Simulation summary

crystal, symmetry, case, functional, remark, result
amorphous GeSe2, -, "one He atom, at one cell's lowest site, centred 3.28 Å from the nearest atom of the undisturbed glass, closest contact He to Se 3.29 Å", rev-vdW-DF2 on r2SCAN+rVV10 geometries, not checked against measurements; a learned potential made the glass, "solution energy (from the free gas, negative if bound) -0.03 eV"
Mo(C₆H₆)(CO)₃* → Mo(CO)₃* + C₆H₆* on NH-precovered Mo(110) (9.1 NH/nm²), -, simulation cell of 1.75 nm² in the surface plane, RPBE//rev-vdW-DF2, "counts from the reactant's rearranged layer; the top may be too high, as its layer is in a higher form than the reactant's; only an estimate, as no saddle converged", energy of the transition state relative to the gas-phase reactant 1.19 eV
α-alumina, R3̄c, "complex formed by Ga on the Al site and C on the O site, charge +3, C1 symmetry, local vibrational mode: the 2nd highest of 2, an asymmetric O-C-O stretch", PBEsol at r2SCAN's lattice, "its lab check passed, but had no case like this", harmonic wavenumber 970 cm-1
amorphous Ga-Zn-O with Ga:Zn = 1:1, -, "Zn atom (neighbours O at 1.96, 2.04 and 2.35 Å; H at 1.60 Å; nearest metal Ga at 2.64 Å; 1.6 Å from the defect) at an O vacancy with one H 2.2 Å away (charge -1; as H on metal; the missing O was bonded to 1 Ga and 3 Zn; the metals nearest to the vacant site are Ga at 1.5 Å, Zn at 1.7 Å, Zn at 1.8 Å, Zn at 2.0 Å and Ga at 3.3 Å)", r²SCAN, such values missed their lab check; a learned potential made the glass; metals trap two of the electrons, quadrupole coupling C_Q of ⁶⁷Zn -27.3 MHz; field-gradient asymmetry η 0.71
(001)-oriented anatase TiO₂ after surface hydroxylation (4.7 × 10¹⁴ terminal OH groups/cm²), -, "C atom (in C2H7O3Ti; bonded to 3 H and O; one of 2 alike) of the adsorbed product of the step O-Ti(OMe)3* + H2O → O-Ti(OH)(OMe)2* + MeOH (earlier: Ti(OMe)4 monomer binds at O-H and loses OMe as MeOH), adsorption density 0.78 nm⁻²", r2SCAN ΔSCF on r2SCAN+rVV10 geometries, "its lab check passed, but had no case like this; the real surface's full reconstruction is left out; the product may have lower forms", "core-level C 1s binding energy (from the vacuum level of the adsorbate-free surface, calibrated to one measured line) 291.60 eV"
clean CaO(100) surface, -, "reaction Ca* + 2 Htfac(g) → Ca vacancy holding 2 H + Ca(tfac)2(g) (tfac = trifluoroacetylacetonate) at a top Ca atom (originally bonded to 5 O), lateral cell area of 1.37 nm²", RPBE//r2SCAN+rVV10, r2SCAN+rVV10 missed its lab check on which materials etch, overall reaction energy per atom removed -0.99 eV
a-InGaZnO (In:Ga:Zn = 1:4:1), -, "Ga atom (neighbours O at 1.85, 1.95, 1.97 and 2.22 Å; H at 1.57 Å; nearest metal Ga at 3.10 Å; 1.57 Å from the defect) at interstitial H (charge -1; as H on metal; nearest metals Ga at 1.6 Å, Zn at 2.4 Å, Ga at 2.8 Å, Zn at 2.9 Å and Ga at 3.0 Å)", r²SCAN, "not checked against measurements; a learned potential made the glass; usually not the lowest form at this charge; without the cell's charged background, about 0.2 eV higher per unit of positive charge; with the core hole its sign may differ", initial-state Ga 1s binding-energy shift (relative to its element's mean in the defect-free film) -0.13 eV; initial-state Ga 1s binding-energy shift (relative to the same atom without the defect) -0.60 eV
gaseous MnCp(C2Me2)(CO), -, name: (2-butyne)(carbonyl)(cyclopentadienyl)manganese, ωB97X-D3(BJ), a ground state's spin is unsure, Hirshfeld spin population on the 2-butyne ligand -0.02; Hirshfeld spin population on the carbonyl ligand -0.13